r²SCAN predicts that La2Rh4P3 in P-62m has a formation enthalpy of -1.2 eV per atom.
r²SCAN gives Pt15SiB16 in Cm a formation enthalpy of -0.2 eV per atom.
r2SCAN+rVV10 predicts that Ba₂SrTeO₆ in No. 148 has a formation enthalpy of -2.6 eV per atom.
r²SCAN gives BaAl₅ in No. 191 a formation enthalpy of -0.2 eV per atom.
r2SCAN+rVV10 gives CaMgBi₂ in No. 129 a formation enthalpy of -0.6 eV per atom.
HSE06 gives BaMgF₄ in No. 36 a formation enthalpy of -3.9 eV per atom.
r²SCAN predicts that In₃AsSe₆ in No. 8 has a formation enthalpy of -0.5 eV per atom.
r2SCAN+rVV10 predicts that CuSnF₆ in No. 2 has a formation enthalpy of -2.4 eV per atom.
r²SCAN predicts that Zr2TcAl in P4/mmm has a formation enthalpy of -0.5 eV per atom.
r²SCAN gives K2Mo2O7 in P-1 a formation enthalpy of -2.2 eV per atom.
HSE06 predicts that zinc-blende BP in F-43m has a formation enthalpy of -0.5 eV per atom. Experiment gives it a formation enthalpy of -27.6 kcal/mol (cubic, 298 K).
r²SCAN gives KPd3Hg2 in P6/mmm a formation enthalpy of -0.3 eV per atom.
r2SCAN+rVV10 predicts that KTlGeTe₅ in No. 140 has a formation enthalpy of -0.4 eV per atom.
HSE06 predicts that In(SeO3)(OH) in P-1 has a formation enthalpy of -1.2 eV per atom.
r2SCAN+D4 predicts that Bi₃SbTe₆ in No. 160 has a formation enthalpy of -0.2 eV per atom.
r²SCAN predicts that Ti₂Nb₃B₆ in No. 38 has a formation enthalpy of -0.9 eV per atom.